Computed values

## Na2CdCl4 (010) surface (space group Pbam), 17.7 Å thin film
DFT (PBEsol) results
electron affinity χ: 3.4 eV

## InTe (space group R3m), isolated sheet, layer count 1
HSE06@PBE results
electron affinity χ: 3.6 eV

## InBr (space group Cmcm), (010) surface, 18.1 Å film
DFT (PBE) results
electron affinity χ: 3.2 eV

## ordered CdSe0.5Te0.5 (11-20) surface (space group P3m1), 4.4 Å thin film
SCAN results
electron affinity χ: 3.5 eV

## InAlAsSb (space group R3m), (11-20) surface, 8.7 Å film
DFT (PBE) results
electron affinity χ: 4.0 eV

## ordered Ga0.5Al0.5P (11-20) surface (space group P3m1), 9.6 Å thin film
PBE+D3(BJ) results
electron affinity χ: 4.0 eV

## wurtzite InSb (11-20) surface (space group P6_3mc), 6.9 Å thin film
DFT (PBE) results
electron affinity χ: 4.1 eV
experimental value: InSb (zincblende, F-43m): electron affinity = 4.59 eV (298 K)

## CdZrCSe (11-20) surface (space group P3m1), 4.0 Å thin film
DFT (PBE) results
electron affinity χ: 3.0 eV

## zinc-blende GaAs (110) surface (space group F-43m), 6.1 Å thin film
r2SCAN meta-GGA results
electron affinity χ: 4.7 eV
experimental value: electron affinity = 4.07 eV (single crystal, (110) face, photoelectric threshold minus gap)

## SnGe2Se3 (11-20) surface (space group P3m1), 4.0 Å thin film
DFT (PBEsol) results
electron affinity χ: 3.9 eV

## NaAg2SbS4 (space group I-42m), (100) surface, 12.1 Å film
HSE06@PBE results
electron affinity χ: 4.1 eV

## Ga5P3As2 (space group R3m), (11-20) surface, 5.9 Å film
DFT (PBE) results
electron affinity χ: 4.8 eV

## ordered Zn0.5Cd0.5O (110) surface (space group P4/mmm), 4.5 Å thin film
r2SCAN+D4 results
electron affinity χ: 4.3 eV

## ordered In0.25Ga0.75N (010) surface (space group Cm), 6.5 Å thin film
DFT (PBEsol) results
electron affinity χ: 4.4 eV

## Sb2Te3, isolated sheet, at an in-plane biaxial strain of -0.5%
DFT-LDA results
electron affinity χ: 4.4 eV

## TiVO4 (010) surface (space group Cmmm), 6.6 Å thin film
DFT (PBE) results
electron affinity χ: 5.2 eV